Calculated properties

* α-cristobalite SiO₂(101) surface with 4.9 single silanol groups per nm², band of the torsion of OH bonded to Si (one mode per cell) at the reacting site before the step O-Hf(OMe)3* → O-HfH(OMe)2* + H2C=O (earlier: Hf(OMe)4 monomer binds at O-H and loses OMe as MeOH), 1.6 nm² surface cell: rev-vdW-DF2 (remark: not checked against measurements) infrared intensity (per cell, field normal to the surface) 6.7 km/mol
* H-terminated Si(110) (apart from the reaction site), band of the bend of SiH bonded to Ge and two Si (2 modes per cell) beside the reacting site before the step Si2H6(g) → Si2H5* + H* (at two bonded surface atoms (bare Ge and bare Ge)), 1.3 nm² surface cell: rev-vdW-DF2 (remark: not checked against measurements) infrared intensity (per cell, field normal to the surface) 1.3 km/mol